Calculated properties

| Formula | Case | Theory | Remark | Result |
|---|---|---|---|---|
| near-interfacial V_O in an amorphous HfO2/InGaZnO4 bilayer, both layers amorphous | site in the amorphous InGaZnO4 film, 4.0 Å off interface 1, CN = 3 (Ga) | TASK | one site in one model; one charge is only metastable; the glass itself may hold the carrier; includes a wider rearrangement of the stack; not converged with the cell's size; a lower structure may be missing; the same calculation in HSE06 missed its lab check | +2/+1 CTL referenced to the VBM of amorphous InGaZnO4 2.73 eV |
| V_O + N near the interface of a-Al2O3 on a-InGaZnO4 | distance from interface 2 into the amorphous Al2O3: 5.1 Å | HISS | one site in one model; includes a wider rearrangement of the stack; an unsure charge correction; the same calculation in HSE06 missed its lab check | +4/+2 CTL referenced to the VBM of amorphous InGaZnO4 2.31 eV |
| N-for-O substitution with extra F near the interface of a-SiO2 capping a-InGaZnO4 (model 2) | distance from interface 1 into the amorphous InGaZnO4: 1.5 Å | HISS | one site in one model; includes a wider rearrangement of the stack; the same calculation in HSE06 missed its lab check | +2/0 CTL referenced to the VBM of amorphous InGaZnO4 1.84 eV |